Computed values

Compound; Space group; Method; Result
YbAuSn; Imm2; r2SCAN; "elastic shear modulus 37.3 GPa; modulus of elasticity 95.5 GPa; Poisson ratio 0.28; density ρ 11.6 g/cc; bulk modulus B 67.2 GPa; universal anisotropy index (5G_V/G_R + K_V/K_R − 6) 0.31"
Cs₃MgH₅; I4/mcm; r2SCAN; heat of formation -0.32 eV/atom
CaAuGa; P-6m2; r2SCAN; "elastic shear modulus 31.7 GPa; modulus of elasticity 81.4 GPa; Poisson ratio 0.28; density ρ 7.78 g/cc; bulk modulus B 54.5 GPa; universal anisotropy index (5G_V/G_R + K_V/K_R − 6) 0.78"
GdLuCu₂Ge₂; P3m1; r2SCAN; density of electronic states at ε_F 0.15 per eV per atom
C₁₂H₁₂Br₄CuN₂; P1̄; r²SCAN+rVV10; "on-site magnetic moment m_N 0.05 μ_B; on-site magnetic moment m_Cu 0.54 μ_B"
C20H28S4; P-1; r²SCAN+rVV10; "C44 7.1 GPa; C55 7.5 GPa; C66 6.0 GPa; C14 -3.9 GPa; C15 3.7 GPa; C16 -2.6 GPa"
K₂Y₄Cu₄S₉; C2/m; r2SCAN; "E_above_hull 4 meV atom⁻¹; cohesive energy (E_coh) 4.83 eV/atom; density ρ 4.02 g/cc"
NaSrFe₂Cl₈; C2/m; r²SCAN+U+rVV10; "electric field gradient (EFG) V_zz at sodium nuclei -0.43 ×10²¹ V/m²; Na quadrupolar asymmetry parameter η_Q 0.19; modulus of the sodium nuclear quadrupole coupling e²Qq/h 1.07 MHz; highest ν_NQR(Na) 0.540 MHz; electric field gradient (EFG) V_zz at strontium nuclei -3.26 ×10²¹ V/m²; Sr quadrupolar asymmetry parameter η_Q 0.41"